* GaN(0001), with three F for every four top Ga atoms, ligand transfer F* + Hhfac → hfac* + HF, which hands hfac to a top Ga atom (originally bonded to 3 N and 3 F), 1.40 nm² cell: r²SCAN+rVV10 (remark: the polar slab has an unscreened field) q_Bader(Ga, reacting atom) at the TS 1.87 e, q_Bader(F, reacting atom) at the TS -0.75 e, q_Bader(H, reacting atom) at the TS 0.76 e
* bare amorphous InGaZnO4, reaction ZrCl4 → ZrCl3* + Cl* (dissociative adsorption), 1.16 nm² cell: r²SCAN+rVV10 (remark: one patch of a glass that a learned potential made; charges from the smooth valence density) Bader partial charge q of the Ga reaction center in the transition state 1.86 e, Bader partial charge q of the O reaction center in the transition state -1.27 e, Bader partial charge q of the Zr reaction center in the transition state 2.50 e, Bader partial charge q of the Cl reaction center in the transition state -0.64 e